Compound	Space group	Case	Theory	Calculated band gap [eV]	measured
monoclinic CaSb<sub>2</sub>S<sub>3</sub>O	Cm	cell parameters taken from CaIn<sub>2</sub>S<sub>3</sub>O	DD-r2SCANH	1.58	-
monoclinic ordered Cs<sub>0.2</sub>Na<sub>0.8</sub>H	C2/m	-	r2SCAN+D3(BJ)	3.03	-
trigonal Zn<sub>5</sub>MgTe<sub>6</sub>	P3m1	-	TPSSh	2.10	-
monoclinic InSbSe<sub>2</sub>Te	Cm	-	r2SCAN+D3(BJ)	0.21	-
orthorhombic AgPtCa<sub>6</sub>	Amm2	+0.75% [010] uniaxial strain	TM	0.00	-
orthorhombic ordered Ge<sub>0.5</sub>Si<sub>0.5</sub>O<sub>2</sub>	Cmmm	under biaxial strain of -2% in the (001) plane	BLYP+D3	3.32	-
triclinic PdS<sub>2</sub>Cl<sub>6</sub>	P-1	at p = 4 GPa	HSE12	3.08	-
Nb	Fddd	-0.75% biaxial strain in the (010) plane	PBEsol+DMFT	0.00	unstrained Nb (phase not stated): band gap 0 eV (a metal, no gap)